molybdenum disulphide (MoS2), Mo knock-on, 2H stacking, PKA with 6 bonded S, 150-atom cell, 0 K, lattice from r2SCAN+rVV10, launched along [-1 0.52 0.48 0.11] (36° from a bonded neighbour), path 0.9 Å from the Mo atom 3.0 Å in front, one trajectory with 32.6 eV recoil energy
functional: r2SCAN meta-GGA
remark: not checked against measurements; run without spin, though a magnetic state lies lower
total formation energy of the relaxed residual defects: 8.67 eV